First-principles data

At the r2SCAN+rVV10 level, ordered ZrS$_{1.5}$Se$_{0.5}$ (P3m1) shows a minimum optical phonon frequency ω$_{min}$ at the Γ point (imaginary modes negative) of 27.97 1/cm.
At the PET-OMAD-S (machine-learned potential) level, In$_{2}$Ga$_{5}$As$_{7}$ (R3m) shows a minimum optical phonon frequency ω$_{min}$ at the Γ point (imaginary modes negative) of 27.51 1/cm.
At the r2SCAN+rVV10 level, 3R-MoSe2 (R3m) shows a minimum optical phonon frequency ω$_{min}$ at the Γ point (imaginary modes negative) of 169.5 1/cm.
According to DFT-PBE, HgHF (F$\bar{4}$3m) has a minimum optical phonon frequency ω$_{min}$ at the Γ point (imaginary modes negative) of -369.8 1/cm, an average ε$_{∞}$ of 10.85, a long-wavelength refractive index n$_{∞}$ averaged over polarisation directions of 3.294 and a birefringence Δn (n$_{e}$ − n$_{o}$) of 0.000.
According to DFT (LDA), Mg$_{2}$ZnO$_{3}$ (P$\bar{3}$m1) (+1% uniaxial strain along [0001]) has a minimum optical phonon frequency ω$_{min}$ at the Γ point (imaginary modes negative) of 153.8 1/cm.
According to vdW-DF-C09, 1T-TiSe$_{2}$ has a minimum optical phonon frequency ω$_{min}$ at the Γ point (imaginary modes negative) of 142.4 1/cm.
According to DFT-PBE, YScAlN$_{3}$ (P3m1) has a minimum optical phonon frequency ω$_{min}$ at the Γ point (imaginary modes negative) of 145.1 1/cm.
At the PET-OMat-S (machine-learned potential) level, IrPdNi2Si2Ge2 (Pm, monoclinic) shows a minimum optical phonon frequency ω$_{min}$ at the Γ point (imaginary modes negative) of 90.65 1/cm.
According to MACE-MPA-0 (machine-learned potential), ScGa$_{2}$AlO$_{6}$ (Cm) has a minimum optical phonon frequency ω$_{min}$ at the Γ point (imaginary modes negative) of 104.1 1/cm.
At the MACE-MPA-0 (machine-learned potential) level, W$_{3}$Re (Immm) (+4.5% uniaxial strain along [001], other dimensions held) shows a minimum optical phonon frequency ω$_{min}$ at the Γ point (imaginary modes negative) of 72.28 1/cm.
At the MACE-MPA-0 (machine-learned potential) level, VO$_{2}$(R) shows a minimum optical phonon frequency ω$_{min}$ at the Γ point (imaginary modes negative) of 89.44 1/cm.
At the PET-OMat-S (machine-learned potential) level, GaAlNP (R3m) (at 5 GPa) shows a minimum optical phonon frequency ω$_{min}$ at the Γ point (imaginary modes negative) of 114.9 1/cm.